Simulation summary

amorphous InGaZnO4 of low density (5.24 g/cm³), O atom (bonded to 2 In and 1 Ga at 1.82 to 2.14 Å), defect-free, quenched sample 4 / LAK on r2SCAN geometries (remark: such values missed their lab check; a learned potential made the glass) / oxygen-17 quadrupolar coupling C_Q 4.43 MHz
amorphous SiO₂ with 4.1 F atoms/nm², C atom (bonded to H, C and N; one of 2 alike) of intact adsorbed imidazole, coverage 0.69 per nm² / PBEsol ΔSCF on r2SCAN+rVV10 geometries (remark: not checked against measurements; one small patch, and a learned potential made the glass; the surface is metastable, as it has a lower form) / core-level C 1s binding-energy shift (relative to C bonded to H, C and N in gaseous imidazole, 1.37 and 1.37 Å from its heavy neighbours) 1.23 eV